Relaxed structures from a DFT study of these cases:
- bis(ethylcyclopentadienyl)ruthenium adsorbed on a full inhibitor layer of butanethiol (bound by BuSH → C4H9S* + H*; 4.4 per nm²) on bare NiSi(010), in the setting Pnma, whose b is the shortest axis
- the reaction Ru(EtCp)2 → C14H17Ru* + H* (by C-H scission; Ru(EtCp)2 = bis(ethylcyclopentadienyl)ruthenium) at a full inhibitor layer of butanethiol (bound by BuSH → C4H9S* + H*; 4.4 per nm²) on bare NiSi(010), in the setting Pnma, whose b is the shortest axis
- the reaction [C4H9S]* + Ru(EtCp)2 → EtCp* + [C4H9S]Ru(EtCp) (Ru(EtCp)2 = bis(ethylcyclopentadienyl)ruthenium) at a full inhibitor layer of butanethiol (bound by BuSH → C4H9S* + H*; 4.4 per nm²) on bare NiSi(010), in the setting Pnma, whose b is the shortest axis
- the reaction Ru(EtCp)2 → Ru(EtCp)* + EtCp* (Ru(EtCp)2 = bis(ethylcyclopentadienyl)ruthenium) at a full inhibitor layer of butanethiol (bound by BuSH → C4H9S* + H*; 4.4 per nm²) on bare NiSi(010), in the setting Pnma, whose b is the shortest axis
- bis(ethylcyclopentadienyl)ruthenium adsorbed on a full inhibitor layer of butanethiol (bound by BuSH → C4H9S* + H*; 4.4 per nm²), less one molecule per cell, on bare NiSi(010), in the setting Pnma, whose b is the shortest axis
- the reaction [C4H9S]* + Ru(EtCp)2 → EtCp* + [C4H9S]Ru(EtCp) (Ru(EtCp)2 = bis(ethylcyclopentadienyl)ruthenium) at a full inhibitor layer of butanethiol (bound by BuSH → C4H9S* + H*; 4.4 per nm²), less one molecule per cell, on bare NiSi(010), in the setting Pnma, whose b is the shortest axis
- the reaction Ru(EtCp)2 → Ru(EtCp)* + EtCp* (Ru(EtCp)2 = bis(ethylcyclopentadienyl)ruthenium) at a full inhibitor layer of butanethiol (bound by BuSH → C4H9S* + H*; 4.4 per nm²), less one molecule per cell, on bare NiSi(010), in the setting Pnma, whose b is the shortest axis

They can include metastable forms and reference structures, such as a clean host or a free molecule. Learned potentials proposed many of the starting structures, and made any amorphous part.

A slab (C34H68Ni40RuS5Si40), relaxed in r2SCAN+rVV10 with the first 32 atoms held:
188
Lattice="10.1792 0 0 0 11.0949 0 0 0 32.5" pbc="T T F"
Si 4.181 0.468 6
Si 9.271 0.468 6
Si 1.636 2.305 6
Si 6.726 2.305 6
Ni 5.048 3.819 6
Ni 10.138 3.819 6
Ni 2.503 4.502 6
Ni 7.593 4.502 6
Si 4.181 6.016 6
Si 9.271 6.016 6
Si 1.636 7.853 6
Si 6.726 7.853 6
Ni 5.048 9.367 6
Ni 10.138 9.367 6
Ni 2.503 10.049 6
Ni 7.593 10.049 6
Ni 2.586 1.045 7.674
Ni 7.676 1.045 7.674
Ni 0.041 1.728 7.674
Ni 5.131 1.728 7.674
Si 3.453 3.242 7.674
Si 8.543 3.242 7.674
Si 0.908 5.079 7.674
Si 5.998 5.079 7.674
Ni 2.586 6.593 7.674
Ni 7.676 6.593 7.674
Ni 0.041 7.276 7.674
Ni 5.131 7.276 7.674
Si 3.453 8.79 7.674
Si 8.543 8.79 7.674
Si 0.908 10.626 7.674
Si 5.998 10.626 7.674
Si 4.188 0.476 9.327
Si 9.288 0.475 9.329
Si 1.65 2.316 9.337
Si 6.694 2.346 9.296
Si 4.187 5.99 9.313
Si 9.265 5.996 9.316
Si 1.635 7.866 9.312
Si 6.724 7.875 9.309
Ni 5.028 9.372 9.348
Ni 10.121 9.374 9.348
Ni 2.508 10.053 9.337
Ni 5.012 3.814 9.366
Ni 10.136 3.819 9.356
Ni 2.497 4.489 9.394
Ni 7.579 4.502 9.376
Ni 7.575 10.044 9.357
Ni 7.634 1.037 10.874
Si 0.96 10.683 10.949
Ni 2.63 1.07 11.013
Si 0.876 5.137 11.034
Si 5.965 5.111 11.04
Ni 2.604 6.583 10.958
Ni 7.665 6.598 10.97
Ni 0.021 7.282 10.964
Ni 5.159 7.251 10.968
Si 3.435 8.732 11.004
Si 8.516 8.753 11.029
Ni 5.104 1.711 11.053
Ni 0.095 1.758 11.07
Si 8.586 3.222 11.052
Si 3.486 3.257 11.141
Si 5.906 10.634 11.051
Si 9.201 0.403 12.443
Si 6.72 2.386 12.48
Ni 10.11 9.431 12.499
Ni 7.5 10.065 12.496
Ni 10.149 3.885 12.645
Ni 2.445 4.545 12.626
Ni 7.552 4.461 12.568
Si 9.171 6.009 12.637
Si 1.543 7.822 12.555
Si 6.747 7.94 12.627
Ni 4.955 9.299 12.597
Ni 2.409 9.967 12.559
Si 4.107 0.349 12.711
Si 1.664 2.361 12.66
Ni 5.07 3.933 12.75
Si 4.097 6.052 12.668
H 9.295 6.712 13.948
H 1.527 7.174 13.88
H 7.019 7.292 13.936
S 7.652 0.679 14.011
H 4.28 1.011 14.048
H 1.893 1.73 13.979
S 4.2 7.786 14.179
S 1.039 10.264 14.305
S 1.128 4.643 14.449
S 6.356 4.756 14.441
H 2.646 2.996 15.429
H 7.771 3.084 15.464
H 1.501 8.165 15.454
H 9.19 11.065 15.646
H 5.929 7.051 15.711
C 8.158 0.314 15.751
H 0.514 1.86 15.787
H 5.607 2.01 15.842
C 1.796 3.58 15.787
C 6.942 3.699 15.818
C 4.903 7.41 15.819
C 1.182 9.16 15.762
H 7.277 9.456 15.771
H 4.078 5.454 16.021
H 0.17 9.072 16.172
H 8.163 1.256 16.297
H 4.914 8.379 16.326
C 0.748 2.704 16.446
H 3.162 9.647 16.44
C 7.266 10.364 16.387
H 6.227 10.716 16.401
C 5.834 2.883 16.468
H 4.914 3.476 16.487
H 2.169 4.313 16.507
H 7.357 4.415 16.535
H 2.981 6.733 16.504
H 10.003 3.281 16.569
C 4.028 6.41 16.552
C 2.129 9.772 16.785
H 1.96 10.852 16.836
H 2.187 1.693 17.68
H 8.112 6.322 17.707
H 4.868 0.719 17.837
C 1.229 2.209 17.807
H 8.75 9.643 17.761
C 7.73 10.044 17.807
H 0.065 0.386 17.898
H 7.138 1.929 17.903
C 6.175 2.45 17.892
C 4.44 6.236 18.01
H 6.75 8.116 17.975
H 5.484 5.903 18.07
H 2.086 8.086 18.139
C 1.944 9.172 18.175
H 3.637 4.25 18.331
H 1.433 3.076 18.444
H 7.795 10.969 18.39
C 0.235 1.286 18.492
C 5.107 1.553 18.503
H 6.319 3.344 18.511
H 8.82 3.84 18.471
C 8.803 6.074 18.499
H 4.404 7.214 18.504
C 6.817 9.06 18.517
H 0.904 9.325 18.482
H 9.444 1.774 18.619
H 5.809 9.47 18.594
H 4.179 2.103 18.672
C 3.538 5.255 18.746
H 2.487 5.543 18.655
C 9.188 4.76 18.898
H 3.916 9.637 18.937
C 2.871 9.792 19.209
C 9.513 7.003 19.317
H 9.429 8.076 19.265
H 2.712 10.871 19.28
H 0.577 0.972 19.482
H 5.423 1.131 19.459
H 7.167 8.831 19.526
H 3.775 5.202 19.811
C 10.14 4.881 19.956
C 0.17 6.274 20.223
H 2.72 9.363 20.201
H 0.448 4.066 20.474
H 5.546 6.847 20.458
H 5.804 4.167 20.609
Ru 8.261 5.759 20.599
H 8.351 2.459 20.709
H 2.092 7.04 20.673
C 6.208 6.308 21.118
H 0.473 8.919 21.117
H 6.709 2.022 21.181
C 6.35 4.889 21.198
C 1.146 6.853 21.198
C 7.725 2.163 21.554
H 8.078 1.2 21.927
C 0.674 8.143 21.858
H 1.369 6.102 21.962
C 7.105 6.893 22.062
C 7.339 4.584 22.189
H 7.232 7.95 22.245
H 9.932 7.971 22.416
H 1.431 8.529 22.543
C 7.768 3.225 22.646
C 7.799 5.833 22.721
H 8.78 3.299 23.054
H 7.125 2.914 23.479
H 8.546 5.943 23.494

A slab (C34H68Ni40RuS5Si40), relaxed in r2SCAN+rVV10 with the first 32 atoms held:
188
Lattice="10.1792 0 0 0 11.0949 0 0 0 32.5" pbc="T T F"
Si 4.181 0.468 6
Si 9.271 0.468 6
Si 1.636 2.305 6
Si 6.726 2.305 6
Ni 5.048 3.819 6
Ni 10.138 3.819 6
Ni 2.503 4.502 6
Ni 7.593 4.502 6
Si 4.181 6.016 6
Si 9.271 6.016 6
Si 1.636 7.853 6
Si 6.726 7.853 6
Ni 5.048 9.367 6
Ni 10.138 9.367 6
Ni 2.503 10.049 6
Ni 7.593 10.049 6
Ni 2.586 1.045 7.674
Ni 7.676 1.045 7.674
Ni 0.041 1.728 7.674
Ni 5.131 1.728 7.674
Si 3.453 3.242 7.674
Si 8.543 3.242 7.674
Si 0.908 5.079 7.674
Si 5.998 5.079 7.674
Ni 2.586 6.593 7.674
Ni 7.676 6.593 7.674
Ni 0.041 7.276 7.674
Ni 5.131 7.276 7.674
Si 3.453 8.79 7.674
Si 8.543 8.79 7.674
Si 0.908 10.626 7.674
Si 5.998 10.626 7.674
Si 4.185 0.476 9.326
Si 9.29 0.476 9.331
Si 1.649 2.314 9.338
Si 6.695 2.343 9.299
Si 4.185 5.988 9.311
Si 9.267 5.997 9.315
Si 1.634 7.865 9.312
Si 6.726 7.879 9.306
Ni 5.027 9.373 9.347
Ni 10.121 9.373 9.345
Ni 2.506 10.053 9.338
Ni 5.013 3.813 9.366
Ni 10.137 3.818 9.355
Ni 2.496 4.488 9.394
Ni 7.58 4.502 9.377
Ni 7.577 10.046 9.359
Ni 7.64 1.038 10.882
Ni 2.628 1.068 11.012
Ni 5.102 1.712 11.048
Si 8.591 3.216 11.046
Si 0.877 5.136 11.034
Si 5.964 5.115 11.038
Ni 2.602 6.585 10.96
Ni 7.667 6.6 10.964
Ni 0.023 7.282 10.967
Ni 5.157 7.254 10.958
Si 3.431 8.734 11.004
Si 8.522 8.757 11.03
Si 5.905 10.637 11.047
Si 0.956 10.677 10.953
Ni 0.096 1.751 11.078
Si 3.485 3.256 11.141
Si 9.202 0.402 12.465
Si 6.717 2.386 12.475
Ni 10.108 9.429 12.512
Ni 7.497 10.069 12.492
Ni 10.149 3.882 12.643
Ni 2.444 4.545 12.626
Ni 7.558 4.46 12.551
Si 9.172 6.008 12.635
Si 1.543 7.823 12.561
Si 6.747 7.941 12.614
Ni 4.956 9.299 12.592
Ni 2.407 9.971 12.561
Si 4.107 0.35 12.709
Si 1.668 2.361 12.662
Ni 5.074 3.932 12.748
Si 4.099 6.046 12.657
H 9.291 6.706 13.949
H 1.526 7.18 13.889
H 7.02 7.286 13.92
S 7.63 0.661 14.027
H 4.287 1.014 14.045
H 1.908 1.735 13.98
S 4.207 7.775 14.161
S 1.038 10.277 14.312
S 6.392 4.731 14.435
S 1.126 4.639 14.451
H 2.669 3.015 15.43
H 7.81 3.019 15.414
H 6.921 9.441 15.351
H 1.571 8.2 15.467
H 5.955 7.04 15.669
H 9.028 10.857 15.702
C 8 0.128 15.775
H 0.546 1.832 15.768
C 1.803 3.577 15.787
C 7.026 3.677 15.794
C 4.923 7.379 15.786
C 1.296 9.209 15.777
H 5.66 2.021 15.95
H 4.129 5.406 15.974
H 3.328 9.724 16.226
C 7.032 10.131 16.196
H 4.917 8.336 16.314
H 0.326 9.148 16.284
H 7.983 1.016 16.404
C 0.773 2.672 16.436
H 6.038 10.562 16.374
C 5.921 2.924 16.518
H 5.012 3.535 16.525
H 2.155 4.312 16.515
H 7.508 4.392 16.47
C 4.073 6.357 16.512
H 3.022 6.664 16.482
H 10.02 3.23 16.575
C 2.342 9.824 16.693
H 2.162 10.899 16.783
H 8.512 8.958 17.204
C 7.506 9.338 17.416
H 8.339 6.397 17.537
H 6.872 8.45 17.52
H 2.251 1.683 17.644
H 0.125 0.328 17.808
C 1.277 2.164 17.783
H 4.945 0.871 18.032
H 7.216 2.006 17.994
C 6.276 2.569 17.959
H 5.552 5.818 17.994
C 4.52 6.192 17.959
H 2.414 8.102 17.993
C 2.323 9.189 18.08
H 3.62 4.261 18.334
C 0.312 1.196 18.448
H 1.454 3.021 18.442
C 9.011 6.189 18.356
H 4.541 7.181 18.43
H 6.466 3.494 18.518
H 8.999 3.955 18.472
H 1.341 9.369 18.528
H 9.526 1.677 18.633
C 5.175 1.759 18.625
H 4.397 9.597 18.565
H 4.254 2.337 18.71
C 3.592 5.274 18.74
H 2.557 5.62 18.672
C 7.499 10.097 18.736
H 8.157 10.967 18.715
C 9.37 4.897 18.844
H 9.671 8.225 18.993
C 3.403 9.736 19
H 6.494 10.45 18.975
C 9.726 7.157 19.121
H 3.266 10.807 19.169
H 0.687 0.831 19.408
H 5.453 1.424 19.627
H 7.823 9.449 19.554
H 3.858 5.222 19.798
C 0.13 5.073 19.906
H 3.394 9.242 19.975
C 0.355 6.477 20.088
H 5.732 7.152 20.256
H 0.605 4.287 20.475
H 5.944 4.477 20.529
Ru 8.437 6.018 20.469
H 2.29 7.211 20.537
H 8.676 2.77 20.797
H 0.745 9.178 20.798
C 6.386 6.632 20.938
C 1.324 7.096 21.045
H 6.98 2.379 21.058
C 6.501 5.216 21.085
C 7.94 2.508 21.559
C 0.881 8.445 21.597
H 1.498 6.396 21.867
C 7.282 7.243 21.865
H 8.218 1.547 21.996
H 7.417 8.304 22.008
C 7.472 4.939 22.1
H 10.109 8.349 22.123
H 1.624 8.845 22.288
C 7.866 3.595 22.626
C 7.947 6.203 22.581
H 8.834 3.688 23.127
H 7.149 3.295 23.4
H 8.679 6.335 23.364

A slab (C30H58Ni40RuS4Si40), relaxed in r2SCAN+rVV10 with the first 32 atoms held:
173
Lattice="10.1792 0 0 0 11.0949 0 0 0 32.5" pbc="T T F"
Si 4.181 0.468 6
Si 9.271 0.468 6
Si 1.636 2.305 6
Si 6.726 2.305 6
Ni 5.048 3.819 6
Ni 10.138 3.819 6
Ni 2.503 4.502 6
Ni 7.593 4.502 6
Si 4.181 6.016 6
Si 9.271 6.016 6
Si 1.636 7.853 6
Si 6.726 7.853 6
Ni 5.048 9.367 6
Ni 10.138 9.367 6
Ni 2.503 10.049 6
Ni 7.593 10.049 6
Ni 2.586 1.045 7.674
Ni 7.676 1.045 7.674
Ni 0.041 1.728 7.674
Ni 5.131 1.728 7.674
Si 3.453 3.242 7.674
Si 8.543 3.242 7.674
Si 0.908 5.079 7.674
Si 5.998 5.079 7.674
Ni 2.586 6.593 7.674
Ni 7.676 6.593 7.674
Ni 0.041 7.276 7.674
Ni 5.131 7.276 7.674
Si 3.453 8.79 7.674
Si 8.543 8.79 7.674
Si 0.908 10.626 7.674
Si 5.998 10.626 7.674
Si 4.178 0.463 9.318
Si 9.296 0.467 9.328
Si 1.621 2.342 9.314
Si 6.715 2.351 9.293
Si 4.188 6.014 9.337
Si 1.63 7.84 9.332
Si 6.709 7.837 9.347
Ni 2.498 10.036 9.337
Ni 7.591 10.027 9.348
Ni 5.021 3.825 9.355
Ni 10.126 3.838 9.378
Ni 2.492 4.516 9.371
Ni 7.586 4.509 9.368
Si 9.254 6.029 9.354
Ni 5.026 9.358 9.351
Ni 10.125 9.36 9.361
Ni 7.669 1.027 10.88
Ni 2.6 1.096 10.948
Si 0.949 10.683 10.939
Ni 5.105 1.748 10.986
Si 5.976 5.076 11.036
Ni 2.613 6.591 11.007
Ni 5.12 7.237 11.042
Ni 0.038 7.272 11.031
Si 3.412 8.744 11.036
Si 5.989 10.659 10.968
Ni 0.083 1.748 11.111
Si 8.572 3.245 11.067
Si 3.433 3.287 11.09
Si 0.911 5.136 11.051
Ni 7.632 6.584 11.068
Si 8.496 8.726 11.053
Si 9.191 0.371 12.486
Si 6.758 2.279 12.504
Ni 4.988 9.413 12.457
Ni 10.102 9.405 12.488
Ni 7.482 9.997 12.547
Si 4.174 0.405 12.578
Ni 10.153 3.887 12.639
Si 1.602 7.894 12.603
Ni 2.439 10.078 12.571
Si 1.705 2.394 12.658
Ni 5.045 3.777 12.652
Ni 7.524 4.39 12.653
Ni 2.5 4.567 12.701
Si 9.151 5.981 12.664
Si 6.601 7.874 12.713
Si 4.25 6.007 12.793
H 2.098 1.834 13.977
H 9.298 6.706 13.952
H 1.718 7.361 13.984
S 7.727 0.776 14.114
H 7.019 7.219 14.132
S 0.951 10.492 14.181
H 3.525 8.714 14.325
S 6.127 4.653 14.402
S 1.045 4.652 14.459
Ru 5.681 6.843 15.127
H 4.048 2.817 15.166
C 4.006 8.277 15.191
H 6.459 2.523 15.358
H 8.681 8.287 15.408
H 8.068 5.725 15.514
H 0.69 2.516 15.556
H 2.768 6.45 15.616
H 5.636 9.747 15.592
H 9.497 0.747 15.69
C 5.991 3.425 15.745
H 1.309 8.602 15.657
C 8.464 1.083 15.802
C 1.162 3.454 15.845
C 1.015 9.643 15.798
C 3.598 7.092 15.886
C 5.1 8.857 15.89
H 8.468 2.166 15.95
H 2.212 3.251 16.03
C 4.545 3.141 16.088
C 7.66 6.452 16.218
H 10.173 9.643 16.178
C 8.414 7.708 16.283
H 2.931 10.484 16.286
H 4.06 4.073 16.388
H 6.574 3.799 16.587
H 7.699 10.357 16.639
C 1.941 10.385 16.744
H 4.78 1.123 16.78
H 1.57 0.313 16.889
C 7.727 0.328 16.888
H 6.688 0.666 16.938
H 9.601 4.126 16.93
C 4.44 6.931 17.021
C 5.381 8.02 16.993
C 0.504 4.043 17.084
C 4.366 2.065 17.157
H 0.849 5.072 17.245
H 3.297 1.874 17.277
C 7.595 6.007 17.621
C 8.716 7.985 17.58
H 6.187 8.161 17.697
H 3.349 5.371 17.947
H 2.366 8.64 17.913
H 9.26 8.846 17.941
H 7.179 5.071 17.971
H 0.552 2.151 18.11
C 4.253 5.957 18.141
C 2.063 9.678 18.089
H 9.407 0.137 18.22
H 5.085 5.255 18.17
C 8.376 0.51 18.258
C 0.797 3.198 18.321
C 8.207 6.922 18.427
H 8.45 1.579 18.486
C 4.965 2.4 18.517
H 6.043 2.579 18.462
H 1.875 3.219 18.523
H 1.079 9.628 18.569
H 4.051 10.384 18.574
H 4.503 3.296 18.938
C 3.053 10.36 19.021
H 2.753 0.298 19.22
H 4.804 1.587 19.226
H 7.529 9.824 19.162
H 6.591 0.194 19.445
H 9.138 3.66 19.371
C 7.605 10.895 19.365
C 4.141 6.642 19.502
H 3.287 7.32 19.537
C 0.037 3.667 19.552
H 5.041 7.222 19.719
H 0.312 4.692 19.812
C 8.338 6.886 19.919
H 0.333 6.974 19.934
H 3.128 9.843 19.981
H 9.733 8.523 20.232
H 4.021 5.901 20.295
H 8.207 5.856 20.266
H 8.092 11.022 20.334
H 0.24 3.033 20.418
H 7.522 7.461 20.378
C 9.663 7.451 20.429
H 9.767 7.306 21.505

A slab (C30H58Ni40RuS4Si40), relaxed in r2SCAN+rVV10 with the first 32 atoms held:
173
Lattice="10.1792 0 0 0 11.0949 0 0 0 32.5" pbc="T T F"
Si 4.181 0.468 6
Si 9.271 0.468 6
Si 1.636 2.305 6
Si 6.726 2.305 6
Ni 5.048 3.819 6
Ni 10.138 3.819 6
Ni 2.503 4.502 6
Ni 7.593 4.502 6
Si 4.181 6.016 6
Si 9.271 6.016 6
Si 1.636 7.853 6
Si 6.726 7.853 6
Ni 5.048 9.367 6
Ni 10.138 9.367 6
Ni 2.503 10.049 6
Ni 7.593 10.049 6
Ni 2.586 1.045 7.674
Ni 7.676 1.045 7.674
Ni 0.041 1.728 7.674
Ni 5.131 1.728 7.674
Si 3.453 3.242 7.674
Si 8.543 3.242 7.674
Si 0.908 5.079 7.674
Si 5.998 5.079 7.674
Ni 2.586 6.593 7.674
Ni 7.676 6.593 7.674
Ni 0.041 7.276 7.674
Ni 5.131 7.276 7.674
Si 3.453 8.79 7.674
Si 8.543 8.79 7.674
Si 0.908 10.626 7.674
Si 5.998 10.626 7.674
Si 4.178 0.463 9.318
Si 9.295 0.469 9.33
Si 1.62 2.341 9.315
Si 6.715 2.35 9.294
Si 4.187 6.013 9.338
Si 1.629 7.839 9.333
Si 6.709 7.836 9.348
Ni 2.498 10.035 9.337
Ni 7.591 10.027 9.349
Ni 5.021 3.824 9.354
Ni 10.126 3.838 9.378
Ni 2.492 4.516 9.37
Ni 7.586 4.509 9.368
Si 9.253 6.03 9.355
Ni 5.026 9.358 9.352
Ni 10.124 9.361 9.362
Ni 7.669 1.028 10.884
Ni 2.6 1.097 10.948
Si 0.948 10.684 10.941
Ni 5.105 1.748 10.986
Si 5.977 5.073 11.037
Ni 2.613 6.589 11.009
Ni 5.12 7.234 11.042
Ni 0.037 7.27 11.034
Si 3.411 8.743 11.037
Si 5.99 10.659 10.969
Ni 0.082 1.749 11.115
Si 8.571 3.247 11.069
Si 3.433 3.29 11.088
Si 0.911 5.135 11.052
Ni 7.631 6.584 11.071
Si 8.496 8.726 11.056
Si 9.19 0.372 12.491
Si 6.756 2.277 12.508
Ni 4.988 9.413 12.457
Ni 10.101 9.405 12.491
Si 4.173 0.405 12.577
Ni 10.153 3.888 12.641
Si 1.602 7.893 12.604
Ni 7.481 9.997 12.552
Ni 2.438 10.077 12.572
Si 1.707 2.395 12.656
Ni 5.043 3.776 12.652
Ni 7.524 4.388 12.658
Ni 2.5 4.566 12.703
Si 9.149 5.98 12.666
Si 6.6 7.874 12.714
Si 4.252 6.006 12.795
H 2.097 1.834 13.975
H 9.296 6.706 13.954
H 1.718 7.36 13.985
S 7.723 0.77 14.119
H 7.02 7.214 14.132
S 0.95 10.492 14.186
H 3.514 8.716 14.333
S 6.121 4.652 14.403
S 1.048 4.651 14.461
Ru 5.681 6.844 15.124
H 4.042 2.809 15.154
C 4 8.277 15.195
H 6.457 2.529 15.375
H 8.684 8.278 15.41
H 0.629 2.519 15.536
H 8.062 5.717 15.517
H 2.767 6.448 15.619
H 5.628 9.749 15.592
H 9.482 0.727 15.709
H 1.303 8.596 15.655
C 8.447 1.061 15.816
C 1.141 3.434 15.833
C 5.976 3.43 15.751
C 1.011 9.638 15.801
C 3.597 7.09 15.887
C 5.096 8.857 15.89
H 8.448 2.142 15.977
H 2.184 3.185 16.003
C 4.529 3.135 16.081
C 7.654 6.447 16.219
H 10.168 9.638 16.18
C 8.418 7.698 16.284
H 2.927 10.475 16.293
H 4.032 4.062 16.379
H 6.547 3.812 16.597
H 7.686 10.325 16.633
H 4.775 1.117 16.767
C 1.938 10.375 16.75
H 1.567 0.303 16.899
C 7.702 0.294 16.889
H 6.66 0.623 16.926
H 9.62 4.178 16.93
C 4.446 6.926 17.016
C 5.383 8.018 16.99
C 4.353 2.055 17.146
C 0.516 4.029 17.084
H 3.284 1.855 17.261
H 0.92 5.032 17.27
C 7.59 6 17.622
C 8.729 7.967 17.58
H 6.191 8.16 17.692
H 2.358 8.627 17.918
H 9.28 8.824 17.942
H 7.169 5.067 17.973
H 3.333 5.393 17.961
H 0.46 2.111 18.051
H 5.068 5.213 18.13
C 4.262 5.945 18.133
C 2.057 9.665 18.094
H 9.365 0.109 18.245
C 8.329 0.472 18.27
C 0.754 3.137 18.299
C 8.216 6.906 18.427
H 8.388 1.539 18.509
C 4.943 2.389 18.51
H 6.019 2.577 18.461
H 1.829 3.098 18.514
H 1.072 9.616 18.573
H 4.045 10.367 18.582
H 4.471 3.277 18.935
C 3.047 10.345 19.028
H 7.492 9.768 19.146
H 2.747 0.283 19.226
H 4.787 1.57 19.214
H 9.107 3.67 19.335
H 6.527 0.122 19.421
C 7.549 10.838 19.357
C 0 3.601 19.536
C 4.218 6.619 19.503
H 3.404 7.343 19.565
H 5.154 7.144 19.705
H 0.333 4.594 19.847
H 0.362 6.872 19.89
C 8.366 6.86 19.917
H 3.119 9.829 19.988
H 9.823 8.445 20.218
H 8.202 5.835 20.262
H 4.074 5.876 20.291
H 8.015 10.965 20.336
H 0.145 2.919 20.376
C 9.719 7.374 20.406
H 7.579 7.463 20.39
H 9.837 7.215 21.48

A slab (C30H58Ni40RuS4Si40), relaxed in r2SCAN+rVV10 with the first 32 atoms held:
173
Lattice="10.1792 0 0 0 11.0949 0 0 0 32.5" pbc="T T F"
Si 4.181 0.468 6
Si 9.271 0.468 6
Si 1.636 2.305 6
Si 6.726 2.305 6
Ni 5.048 3.819 6
Ni 10.138 3.819 6
Ni 2.503 4.502 6
Ni 7.593 4.502 6
Si 4.181 6.016 6
Si 9.271 6.016 6
Si 1.636 7.853 6
Si 6.726 7.853 6
Ni 5.048 9.367 6
Ni 10.138 9.367 6
Ni 2.503 10.049 6
Ni 7.593 10.049 6
Ni 2.586 1.045 7.674
Ni 7.676 1.045 7.674
Ni 0.041 1.728 7.674
Ni 5.131 1.728 7.674
Si 3.453 3.242 7.674
Si 8.543 3.242 7.674
Si 0.908 5.079 7.674
Si 5.998 5.079 7.674
Ni 2.586 6.593 7.674
Ni 7.676 6.593 7.674
Ni 0.041 7.276 7.674
Ni 5.131 7.276 7.674
Si 3.453 8.79 7.674
Si 8.543 8.79 7.674
Si 0.908 10.626 7.674
Si 5.998 10.626 7.674
Si 4.181 0.469 9.32
Si 9.284 0.465 9.343
Si 1.625 2.327 9.319
Si 6.707 2.348 9.293
Ni 5.019 3.828 9.331
Si 6.702 7.837 9.35
Si 1.633 7.854 9.326
Ni 2.501 10.042 9.327
Ni 10.131 3.827 9.351
Ni 2.493 4.514 9.378
Ni 7.584 4.507 9.391
Si 4.188 6.037 9.351
Si 9.258 6.04 9.356
Ni 5.023 9.354 9.355
Ni 10.127 9.359 9.364
Ni 7.586 10.03 9.367
Ni 2.611 1.065 10.947
Ni 7.642 1.057 10.906
Ni 5.127 1.739 11.008
Si 3.462 3.239 11.048
Si 8.593 3.188 11.02
Si 0.871 5.133 11.014
Si 5.939 5.071 11.036
Ni 2.589 6.613 11
Ni 7.646 6.594 11.032
Si 8.533 8.716 11.048
Si 0.964 10.654 10.962
Si 5.96 10.667 10.964
Ni 0.089 1.711 11.103
Ni 0.074 7.284 11.071
Ni 5.117 7.257 11.114
Si 3.407 8.787 11.059
Ni 7.556 4.465 12.422
Ni 7.489 10.038 12.427
Si 9.156 0.411 12.532
Ni 4.994 9.419 12.508
Ni 10.116 9.442 12.539
Si 4.189 0.42 12.607
Si 1.694 2.347 12.64
Si 6.777 2.379 12.611
Ni 10.139 3.841 12.617
Ni 2.428 4.509 12.551
Si 4.172 5.91 12.618
Si 9.186 5.97 12.643
Ni 2.443 10.092 12.641
Ni 5.003 3.753 12.707
Si 1.651 7.918 12.658
Si 6.704 7.924 12.682
H 2.07 1.809 13.968
H 9.287 6.552 14.006
H 1.899 7.356 14.02
H 6.917 7.374 14.05
S 7.801 1.085 14.204
S 0.955 10.511 14.306
S 1.143 4.611 14.409
S 4.625 5.021 14.604
H 9.383 8.342 14.676
H 7.031 5.3 14.911
H 4.603 8.551 14.923
H 9.718 1.993 15.235
H 8.318 3.032 15.526
C 8.674 2 15.55
C 6.15 5.404 15.553
H 2.855 3.474 15.694
H 1.545 8.603 15.654
C 9.558 8.707 15.694
C 4.9 9.218 15.725
C 0.752 9.351 15.716
H 1.319 2.612 15.815
C 1.778 3.601 15.817
H 3.179 10.639 15.848
H 6.061 6.441 15.884
H 8.788 9.467 15.864
C 4.135 10.31 16.23
H 8.536 6.947 16.341
H 6.909 8.444 16.321
H 6.335 3.438 16.421
H 0.079 6.872 16.539
C 6.114 9.155 16.473
H 0.928 9.95 16.616
H 8.5 0.211 16.707
C 9.399 7.541 16.66
C 6.199 4.473 16.755
C 8.471 1.291 16.877
H 1.81 5.394 16.991
C 1.451 4.365 17.092
H 0.363 4.442 17.196
H 7.468 1.504 17.262
H 5.232 4.497 17.27
H 8.276 4.724 17.287
C 4.86 10.928 17.294
C 6.086 10.201 17.448
H 0.334 1.373 17.489
H 4.701 1.942 17.468
H 3.845 6.026 17.542
C 7.29 4.876 17.742
H 1.765 7.702 17.805
Ru 4.447 8.85 17.833
C 9.535 1.638 17.907
H 7.21 5.952 17.926
C 4.414 1.048 18.039
H 3.32 1.051 18.059
H 9.558 2.718 18.079
C 9.227 7.944 18.119
H 6.856 10.41 18.173
H 3.139 3.842 18.322
C 3.774 6.831 18.257
H 8.259 8.426 18.283
H 1.844 2.671 18.368
C 2.048 3.745 18.352
C 2.671 7.727 18.39
H 10.001 8.645 18.435
H 9.283 7.078 18.784
H 7.279 3.049 18.907
C 7.192 4.125 19.06
H 1.451 10.12 19.117
H 9.311 10.922 19.081
C 9.333 0.91 19.229
C 4.758 7.203 19.225
H 5.708 6.719 19.391
C 2.965 8.667 19.43
C 4.959 1.153 19.456
H 6.047 1.23 19.459
H 6.228 4.308 19.542
C 1.502 4.385 19.622
H 1.703 5.458 19.641
H 8.391 1.198 19.703
H 0.419 4.245 19.689
H 7.979 4.428 19.755
H 10.138 1.134 19.932
C 4.258 8.331 19.945
C 2.051 9.73 19.947
H 4.693 0.268 20.037
H 4.565 2.037 19.962
H 2.64 10.572 20.319
H 1.948 3.944 20.516
H 0.527 8.379 20.707
H 4.767 8.846 20.747
C 1.133 9.215 21.058
H 0.46 10 21.408
H 1.72 8.865 21.909
